Calculated properties

the Cl6CsHgTl(11-20) surface in P312 (thickness t = 13.7 Å) was studied in GAM, where its calculated band gap Eg equals 2.5 eV.

Within LAK, a sheet of LaOAt in P4/nmm (1 layer) is found to have a calculated band gap Eg of 3.6 eV.

Within MS1, GdOCl in P4/nmm is found to have a calculated band gap Eg of 4.1 eV.

The (100) surface of OsTe2 in Pnnm (21.1 Å film) was studied in SCAN, where its calculated band gap Eg equals 0.0 eV.

Experimentally, In3Se4 (phase not stated) has an optical gap of 0.55 eV (approximate, self-doped n-type). Within SCAN+rVV10, the (110) surface of In3Se4 in C2/m (3.8 Å film) (remark: doubtful: a missing or small moment may come from starting with too little spin, or none) is found to have a calculated band gap Eg of 0.0 eV.

Within sX-LDA, a (11-20) slab of cadmium carbodiimide (CdCN2) in R-3m (thickness t = 8.8 Å) is found to have a calculated band gap Eg of 2.9 eV.

Within r2SCAN, Al3RhSc3Si2 in P-62m is found to have a calculated band gap Eg of 0.0 eV.

When bulk NbTe2 (C2/m) is measured, the band gap is 0 eV (a metal, no gap). Within HSE06+D3(BJ), a sheet of NbTe2 in P63/mmc (3 layers) is found to have a calculated band gap Eg of 0.0 eV.

the CN2O2Y2(11-20) surface in P-3m1 (thickness t = 3.7 Å) was studied in HSE12, where its calculated band gap Eg equals 4.9 eV.

C2Hf8N3 in C2/m was studied in LDA, where its calculated band gap Eg equals 0.0 eV.

Fe3MnNi3Pt in Cm was studied in HISS (remark: not the ground state), where its calculated band gap Eg equals 0.0 eV.

Within r2SCAN, CdMgPt3Si in R3m is found to have a calculated band gap Eg of 0.0 eV.

the AuRh2Y2(1 0 0) surface in P4/mbm (thickness t = 7.1 Å) was studied in WC, where its calculated band gap Eg equals 0.0 eV.

Sn2Se3Te in Pm was studied in mBEEF, where its calculated band gap Eg equals 0.2 eV.

Fe4Ni in R-3m was studied in r2SCAN-L, where its calculated band gap Eg equals 0.0 eV.

Within r2SCAN, the CoIr(10-11) surface in P-3m1 (thickness t = 8.8 Å) is found to have a calculated band gap Eg of 0.0 eV.

Within r2SCAN, Cu2NiPd in R-3m is found to have a calculated band gap Eg of 0.0 eV.

Within PBEsol, PtIn4 in P4/nbm is found to have a calculated band gap Eg of 0.0 eV.

the C5Nb2Ta4(1 1 0) surface in C2/m (thickness t = 13.5 Å) was studied in BEEF-vdW, where its calculated band gap Eg equals 0.0 eV.

Within HSE06, As2GaIn6PSb4 in Cm is found to have a calculated band gap Eg of 0.2 eV.

AsInN4Zn2 in Pmn2_1 was studied in HSE06, where its calculated band gap Eg equals 2.3 eV.

Within HSE06, the Mg4PtSi2(11-20) surface in R-3m (thickness t = 6.6 Å) is found to have a calculated band gap Eg of 0.0 eV.

MoSeTe5Ti2 in Cm was studied in optB88-vdW, where its calculated band gap Eg equals 0.0 eV.

Within r2SCAN, a (100) slab of MoV6 (approximately 9 Å thick, {332} in cubic notation, with tantalum replacing the outermost vanadium) is found to have a calculated band gap Eg of 0.0 eV.